DFT results

Task: estimate the r²SCAN+rVV10 result for the reaction GeH3SiH3(g) → GeH2SiH3* + H* (dissociative adsorption) at two bonded surface atoms (bare Si and bare Si) on otherwise H-covered Si(110) (1.25 nm² cell) (remark: its k-points omit Γ, so the gap may be too wide).
Answer: computed gap of the thin slab with its surface states (before the step) 0.99 eV, computed gap of the thin slab with its surface states (at the transition state) 1.03 eV and computed gap of the thin slab with its surface states (with the products adsorbed) 2.06 eV

Q: What does HSE06-D3(BJ)//r²SCAN+rVV10 give for the etch step (*O)2SiF2 + SF4(g) → (*O)SiF3 + *OSF3 (SF4 breaking the Si-O back bond) on geminal-silanol-terminated α-quartz SiO2(0001) (9.7 OH nm⁻²) (1.44 nm² slab model)?
A: The computed gap of the thin slab with its surface states (before the step) is 7.41 eV, the highest occupied level of the slab (before the step, relative to vacuum) is -9.11 eV, the lowest unoccupied level of the slab (before the step, relative to vacuum) is -1.70 eV and the computed gap of the thin slab with its surface states (with the products adsorbed) is 6.69 eV.

Task: estimate the r²SCAN+rVV10 result for the etch step (*N)SiF3 + H(g) → *NH + SiF3(g) (H• breaking the last Si-N back bond, from the N side; once the site has reacted with 2 HF) on amorphous Si3N4 with 4.3 F and 4.3 NH per nm² (at a site with one Si that starts bonded to F at 1.57, F at 1.58, F at 1.58 and N at 1.67 Å, whose 1.67 Å bond breaks, 1.16 nm² cell) (remark: one patch of a glass that a learned potential made; one site of one small amorphous model; the surface is metastable, as it has a lower form).
Answer: computed gap of the thin slab with its surface states (before the step) 4.21 eV and computed gap of the thin slab with its surface states (at the transition state) 2.11 eV

Task: estimate the HSE06-D3(BJ)//r²SCAN+rVV10 result for the etch step (*Ge)2(*GeH)GeF + HF(g) + H2O(g) → (*Ge)2GeF2 + *GeH2 + H2O(g) (HF breaking the Ge-Ge dimer bond, with H2O as the proton's relay) on (2×1) Ge(100) with one hydrogen atom chemisorbed on each atom of the surface dimers (1.28 nm² slab model) (remark: its k-points omit Γ, so the gap may be too wide).
Answer: computed gap of the thin slab with its surface states (before the step) 1.75 eV, highest occupied level of the slab (before the step, relative to vacuum) -5.41 eV, lowest unoccupied level of the slab (before the step, relative to vacuum) -3.66 eV, computed gap of the thin slab with its surface states (at the transition state) 1.76 eV, computed gap of the thin slab with its surface states (after the step, with any gaseous product gone) 1.83 eV and highest occupied level of the slab (after the step, with any gaseous product gone, relative to vacuum) -5.45 eV

Task: estimate the HSE06-D3(BJ)//r²SCAN+rVV10 result for the reaction H* + H* → H2(g) (recombinative desorption) at an adatom and the nearest rest atom (N-H and Al-H) on H-covered AlN(0001)-2×2 with N adatoms (lateral cell size 1.00 nm²) (remark: its k-points omit Γ, so the gap may be too wide).
Answer: computed gap of the thin slab with its surface states (before the step) 5.09 eV, highest occupied level of the slab (before the step, relative to vacuum) -6.88 eV, lowest unoccupied level of the slab (before the step, relative to vacuum) -1.79 eV, computed gap of the thin slab with its surface states (at the transition state) 3.43 eV, computed gap of the thin slab with its surface states (after the step, with any gaseous product gone) 3.01 eV and highest occupied level of the slab (after the step, with any gaseous product gone, relative to vacuum) -5.48 eV

Q: What does HSE06-D3(BJ)//r²SCAN+rVV10 give for a neutral Bi atom on Si's site in Si(001)-2×1 with H termination (lateral cell size 2.36 nm²) (remark: its electronic state is in doubt; its k-points omit Γ, so the gap may be too wide)?
A: The computed gap of the thin slab with its surface states (with Bi in the second atomic layer) is 0.45 eV, the highest occupied level of the slab (with Bi in the second atomic layer, relative to vacuum) is -3.96 eV, the lowest unoccupied level of the slab (with Bi in the second atomic layer, relative to vacuum) is -3.51 eV, the computed gap of the thin slab with its surface states (with Bi in the third atomic layer (between the dimer rows)) is 0.21 eV, the highest occupied level of the slab (with Bi in the third atomic layer (between the dimer rows), relative to vacuum) is -3.69 eV and the lowest unoccupied level of the slab (with Bi in the third atomic layer (between the dimer rows), relative to vacuum) is -3.48 eV.

Task: estimate the HSE06-D3(BJ)//r²SCAN+rVV10 result for the etch step (*C)3Si(OH) + H2O(g) → (*C)2Si(OH)2 + *CH (H2O breaking the Si-C back bond) on 4H-SiC(0001), with one OH on each top Si atom (0.98 nm² cell) (remark: on the hexagonally stacked one of this polytype's two terraces).
Answer: computed gap of the thin slab with its surface states (before the step) 3.38 eV, highest occupied level of the slab (before the step, relative to vacuum) -6.29 eV, lowest unoccupied level of the slab (before the step, relative to vacuum) -2.91 eV and computed gap of the thin slab with its surface states (with the products adsorbed) 3.33 eV

Task: estimate the HSE06-D3(BJ)//r²SCAN+rVV10 result for the reaction Sb (adatom) + Si (top layer) → Sb (top layer) + Si (adatom) (incorporation of an adatom) on clean Si(001)-2×1, strained by −3.0% in its plane (lateral cell size 2.22 nm²) (remark: its k-points omit Γ, so the gap may be too wide).
Answer: computed gap of the thin slab with its surface states (with Sb as an adatom) 1.06 eV, highest occupied level of the slab (with Sb as an adatom, relative to vacuum) -5.36 eV, lowest unoccupied level of the slab (with Sb as an adatom, relative to vacuum) -4.30 eV, computed gap of the thin slab with its surface states (with Sb in the top layer, and the Si atom that it displaced as an adatom nearby) 1.14 eV, highest occupied level of the slab (with Sb in the top layer, and the Si atom that it displaced as an adatom nearby, relative to vacuum) -5.41 eV and lowest unoccupied level of the slab (with Sb in the top layer, and the Si atom that it displaced as an adatom nearby, relative to vacuum) -4.28 eV